crystal	system	functional	remark	ground-state charge state in the p-type limit (EF at the Si VBM) [e]	thermodynamically stable charge state for EF at the Si CBM [e]
substitutional Pt on the Si site near the Si(001) surface covered with Si3N4	located in Si, interface 1 at a distance of 3.9 Å	HISS	one site in one model; shallow levels aren't counted	1	-1
interstitial H near the interface of Hf0.5Zr0.5O2/SiO2 on Si(001)	2.3 Å into amorphous Hf0.5Zr0.5O2 from interface 2 = first SiO2/Hf0.5Zr0.5O2 boundary, +1 state bonded to 1 O, -1 state bonded to 2 Hf	TASK	one site in one model; shallow levels aren't counted; includes a wider rearrangement of the stack	1	-1